Q: What does r2SCAN+rVV10 give for Ge9Sb15Te32S44 glass (remark: a learned potential made the glass)?
A: The density ρ is 4.42 g/cm3.

Q: What does r2SCAN+rVV10 give for (Ta2O5)0.587(TeO2)0.413 glass (remark: a learned potential made the glass)?
A: The density ρ is 6.925 g/cm3, the Young's modulus of elasticity is 72.770 GPa, the average cation CN is 5.207, the avg. bond length is 1.952 Å and the energy of formation ΔEf is -2.571 eV per atom.

Task: estimate the a learned potential result for amorphous Si74Al21Ti5 oxynitride with 17% N.
Answer: density ρ 2.503 g/cm3, atomic density (N) 73.675 atoms/nm³ and average cation coordination 4.054

Q: What does r2SCAN+rVV10 give for Hf0.87Si0.13O1.797N0.135 glass (remark: a learned potential made the glass)?
A: The density ρ is 8.72 g/cm3.

Q: What does r2SCAN+rVV10 give for amorphous Al50La30Y13Ti7 oxide (remark: a learned potential made the glass)?
A: The density ρ is 4.61 g/cm3.

Task: estimate the a learned potential result for amorphous Si74Al18La8 oxide.
Answer: density ρ 2.589 g/cm3, atomic density (N) 67.172 atoms/nm³ and average cation coordination 4.235

Q: What does a learned potential give for Sb17Te83 glass?
A: The density ρ is 6.062 g/cm3, the atomic density (N) is 28.837 atoms/nm³ and the ⟨CN⟩ is 3.016.

Q: What does r2SCAN+rVV10 give for amorphous Sn60Zn27In13 oxide (remark: a learned potential made the glass)?
A: The density ρ is 6.470 g/cm3, the Young's modulus of elasticity is 129.106 GPa, the average cation CN is 5.455, the avg. bond length is 2.068 Å and the energy of formation ΔEf is -1.723 eV per atom.

Q: What does r2SCAN+rVV10 give for Ge40Te36Se24 glass (remark: a learned potential made the glass)?
A: The density ρ is 5.10 g/cm3.

Task: estimate the r2SCAN+rVV10 result for (GeO2)0.757(Ta2O5)0.09(TiO2)0.113(Al2O3)0.04 glass (remark: a learned potential made the glass).
Answer: density ρ 4.429 g/cm3, Young's modulus of elasticity 63.589 GPa, average cation CN 4.452, avg. bond length 1.803 Å and energy of formation ΔEf -2.182 eV per atom

Q: What does r2SCAN+rVV10 give for (TiO2)0.958(Nb2O5)0.042 glass (remark: a learned potential made the glass)?
A: The density ρ is 4.04 g/cm3.

Q: What does r2SCAN+rVV10 give for Sb35Te30Se35 glass (remark: a learned potential made the glass)?
A: The density ρ is 5.49 g/cm3.

Task: estimate the r2SCAN+rVV10 result for amorphous Si25Sb15Se60 (remark: a learned potential made the glass).
Answer: density ρ 3.84 g/cm3

Task: estimate the a learned potential result for Ge8Si8Sb17Se67 glass.
Answer: density ρ 4.334 g/cm3 and atomic density (N) 31.961 atoms/nm³

Q: What does r2SCAN give for glassy Fe53Co22B25 (remark: a learned potential made the glass)?
A: The density ρ is 7.527 g/cm3, the CN_avg is 12.085, the avg. bond length is 2.422 Å and the energy of formation ΔEf is -0.015 eV per atom.

Q: What does r2SCAN give for glassy Fe78Hf8B14 (remark: a learned potential made the glass)?
A: The density ρ is 8.40 g/cm3.

Task: estimate the r2SCAN+rVV10 result for Si0.69Mg0.31O0.676N0.676 glass (remark: a learned potential made the glass).
Answer: density ρ 2.840 g/cm3, Young's modulus of elasticity 154.168 GPa, average cation CN 4.247, avg. bond length 1.834 Å and energy of formation ΔEf -1.995 eV per atom

Q: What does r2SCAN+rVV10 give for amorphous Ta93Hf7 oxide (remark: a learned potential made the glass)?
A: The density ρ is 7.723 g/cm3, the Young's modulus of elasticity is 111.251 GPa, the average cation CN is 5.774, the avg. bond length is 1.980 Å and the energy of formation ΔEf is -3.075 eV per atom.

Task: estimate the r2SCAN+rVV10 result for (SiO2)0.675(Al2O3)0.325 glass (remark: a learned potential made the glass).
Answer: density ρ 2.603 g/cm3, Young's modulus of elasticity 86.487 GPa, average cation CN 4.186, avg. bond length 1.714 Å and energy of formation ΔEf -3.038 eV per atom

Q: What does r2SCAN+rVV10 give for (Bi2O3)0.333(ZrO2)0.667 glass (remark: a learned potential made the glass; the cells have voids)?
A: The density ρ is 7.08 g/cm3.

Q: What does r2SCAN+rVV10 give for (In2O3)0.259(HfO2)0.35(Ga2O3)0.14(ZnO)0.252 glass (remark: a learned potential made the glass)?
A: The density ρ is 7.09 g/cm3.

Q: What does a learned potential give for amorphous As35Ge10Se35.8Te19.2?
A: The density ρ is 4.539 g/cm3, the atomic density (N) is 31.679 atoms/nm³ and the ⟨CN⟩ is 2.582.

Q: What does r2SCAN+rVV10 give for amorphous Al38Si28Sr20Hf14 oxynitride with 22% N (remark: a learned potential made the glass)?
A: The density ρ is 4.20 g/cm3.

Task: estimate the r2SCAN+rVV10 result for Si0.7Al0.2Ca0.1O0.863N0.625 glass (remark: a learned potential made the glass).
Answer: density ρ 2.818 g/cm3, Young's modulus of elasticity 143.920 GPa, average cation CN 4.250, avg. bond length 1.825 Å and energy of formation ΔEf -2.204 eV per atom

Q: What does r2SCAN+rVV10 give for amorphous In59Sn31Zn10 oxide (remark: a learned potential made the glass)?
A: The density ρ is 6.65 g/cm3.

Task: estimate the r2SCAN+rVV10 result for Ge14Se19S67 glass (remark: a learned potential made the glass).
Answer: density ρ 2.730 g/cm3, Young's modulus of elasticity 10.488 GPa, CN_avg 2.280, avg. bond length 2.198 Å and energy of formation ΔEf -0.056 eV per atom

Q: What does r2SCAN+rVV10 give for (SiO2)0.722(ZnO)0.247(Al2O3)0.031 glass (remark: a learned potential made the glass)?
A: The density ρ is 2.74 g/cm3.

Task: estimate the r2SCAN+rVV10 result for amorphous Al80Mg14Zr6 oxide (remark: a learned potential made the glass).
Answer: density ρ 3.29 g/cm3

Task: estimate the r2SCAN+rVV10 result for (Al2O3)0.45(SiO2)0.45(B2O3)0.101 glass (remark: a learned potential made the glass).
Answer: density ρ 2.699 g/cm3, Young's modulus of elasticity 97.712 GPa, average cation CN 4.171, avg. bond length 1.714 Å and energy of formation ΔEf -3.012 eV per atom

Task: estimate the r2SCAN+rVV10 result for amorphous Zn50Si30W20 oxide (remark: a learned potential made the glass).
Answer: density ρ 4.73 g/cm3

Task: estimate the r2SCAN result for glassy Co89B11 (remark: a learned potential made the glass; some cells are partly ordered).
Answer: density ρ 8.65 g/cm3

Task: estimate the r2SCAN+rVV10 result for a-Al–Lu–Mg–La–O (29 at.% Al, 5.7 at.% Lu, 4.1 at.% Mg, 2 at.% La and 59.2 at.% O) (remark: a learned potential made the glass).
Answer: density ρ 4.327 g/cm3, Young's modulus of elasticity 130.201 GPa, average cation CN 4.824, avg. bond length 1.951 Å and energy of formation ΔEf -3.303 eV per atom